Calculated properties

Compound  Symmetry  Functional  Remark  ΔEf [eV/atom]
Mo1 N6 W5  P-6m2  optB86b-vdW  -  -0.35
Al1 Ga3 N3 P1  Cm  optB88-vdW  doubtful: it includes the strain energy of another functional's geometry  -0.56
Ag2 Mn1 S3 Se1 Si1  Cm  PBEsol  -  -0.37
Ca2 Ge1 Se4  Ama2  r2SCAN+SOC  doubtful: it includes the strain energy of another functional's geometry  -1.42
Na1 Po1 Te1 Y1  R-3m  PBEsol  -  -1.19
Cs1 Ge1 Sb1  P3m1  r²SCAN  -  -0.32
Au1 Sb1 Sr2  Amm2  vdW-DF3-opt2  -  -0.94
Cd1 Hg1 S4 Zn2  P-42m  PBEsol  -  -0.61
Ga2 Hg2 Se3 Te1  R3m  rVV10  -  -0.14
B1 Ga4 N1 P4  Cm  PBEsol  -  -0.29
Li1 Na2 Sb1  P63/mmc  vdW-DF3-opt1  -  -0.54
Al4 P3 Sb1  P21  HSE06  -  -0.41
Cs1 Hg1 Na1 Se2  I-4m2  r²SCAN  -  -0.99
Sn2Si3  R-3m  BEEF-vdW  -  0.17
Hf2SnGeO8  I-4m2  LDA  doubtful: it includes the strain energy of another functional's geometry  -2.84
Bi4 Se1 Te5  R-3m  r2SCAN+SOC  doubtful: it includes the strain energy of another functional's geometry  -0.22
stannite-type Cu2CdSnTe4  -  vdW-DF3-opt1  doubtful: it includes the strain energy of another functional's geometry  -0.14
Ca3LaFe4C4  I4mm  PBEsol  -  -0.21
Rb4 S1 Se1  P4/mmm  r²SCAN  -  -1.24
KLiNb2O6  R3  r²SCAN  -  -2.73
As1 Ge1 Nb1  P4/nmm  rSCAN  -  -0.52
Li3YAs2  P-3m1  r²SCAN  -  -1.19
C1 Ge1 Si4  Cm  PET-OMat-S (machine-learned potential)  -  0.18
Mo1 Nb3 Ta4  P4/mmm  PET-OMat-S (machine-learned potential)  -  -0.04
Nb3 Pd1  Pm-3n  TPSS  doubtful: it includes the strain energy of another functional's geometry  -0.13
NaScCdF6  P3  SevenNet-l3i5 (machine-learned potential)  -  -3.10
Cu2HfTe3  P21/m  PET-OMat-S (machine-learned potential)  -  -0.42
Be2 Hg1 O6 Zn3  P3m1  MS2  doubtful: it includes the strain energy of another functional's geometry  -1.57
Ca2CdSi  Fm-3m  PBEsol  -  -0.39
Mg2 O3 Zn1  Cmcm  PBEsol  -  -2.35
Ca6 Cd3 In2 Mg1  I4mm  r²SCAN  -  -0.40
Re3 Se4 Te2  P-3m1  HSE06  doubtful: it includes the strain energy of another functional's geometry  0.07